Sn3Sb2As (space group I4/mmm, No. 139), (100)-oriented surface, 8.5 Å thick film / DFT (PBEsol) / density of states N(E) averaged over approximately EF ± 0.2 eV: 0.480 states/eV per atom
Sc-Co-Zn compound Sc4Co3Zn (space group P4/mmm, No. 123), substitutional indium on the zinc site (In(Zn)), 1/4 substitution / r2SCAN meta-GGA / substitutional energy: -0.3 eV
GaAl2Sb3 (gallium aluminum antimonide) (space group Cc, No. 9), (010)-oriented surface, 19.5 Å thick film / DFT-LDA / electron affinity (EA): 4.3 eV
Ta2WTiC4 (tantalum tungsten titanium carbide) (space group I-4m2, No. 119), (100)-oriented surface, 4.4 Å thick film / r2SCAN+SOC (remark: doubtful) / electron work function: 3.3 eV
Pd-Cu-Sn compound Pd12CuSn3 (space group P4/mmm, No. 123), substitutional gallium on the tin site (Ga(Sn)) (site 1 of 2), 1/6 substitution / PET-OMAD-S (machine-learned potential) / substitutional energy: 0.2 eV
Ta-Nb-Ni-Al compound TaNbNi8Al2 (space group P-4m2, No. 115) / r2SCAN meta-GGA / density of states N(E) averaged over approximately EF ± 0.4 eV: 0.802 states/eV per atom / mixing energy relative to NbNi4Al and TaNi4Al in the F-43m structure: -0.291 meV per atom
Y4SiAs2Se (space group I-4m2, No. 119) / DFT-LDA / density of states N(E) averaged over approximately EF ± 0.2 eV: 0.172 states/eV per atom
HfFeIr2Ni2Ga2 (space group P-4m2) / DFT (PBEsol) / magnetization M: 0.3 μB per atom
RbGdTe4 (rubidium gadolinium telluride) (space group P4/nbm, No. 125), (100)-oriented surface, 10.1 Å thick film / HSEsol (remark: doubtful: it includes the strain energy of another functional's geometry) / surface energy per unit area: 0.4 J/m²
Rh2AgSi (rhodium silver silicide) (space group P4/mmm, No. 123) / DFT (PBEsol) / density of states N(E) averaged over approximately EF ± 0.2 eV: 0.463 states/eV per atom / mean Fermi velocity ⟨vF⟩: 5.237 10⁵ m/s / arithmetic mean of the Voigt and Reuss shear moduli: 78.04 GPa / polycrystalline Young's modulus (Hill): 207.1 GPa / single-crystal elastic constant C11: 346.9 GPa / single-crystal elastic constant C12: 132.4 GPa
Rh-Bi compound RhBi4 (space group P4/nbm, No. 125) / r2SCAN meta-GGA / density of states N(E) averaged over approximately EF ± 0.2 eV: 0.527 states/eV per atom
Y-Cu-Ga compound YCu3Ga2 (space group P63/mmc, No. 194) / HSE06 hybrid DFT / density of states N(E) averaged over approximately EF ± 0.4 eV: 0.353 states/eV per atom
TiNb2Ge2 (space group P4/mbm), (100) surface, 6.7 Å film / DFT (PBEsol) / electron work function: 4.1 eV
Ni7Ge (space group P-6m2) / DFT (PBEsol) / E_form: -0.1 eV/atom
Mn2FeGa (space group Fm-3m), neutral Mn vacancy, 32-atom cell / DFT (PBEsol) / mean radial shift ⟨Δr⟩ of the defect's first neighbours (negative if inward): -0.126 Å / maximum host-atom displacement Δr_max: 0.246 Å
FeCo4Ge (space group C2/m), (100) surface, 14.9 Å film / r2SCAN meta-GGA / electron work function: 4.3 eV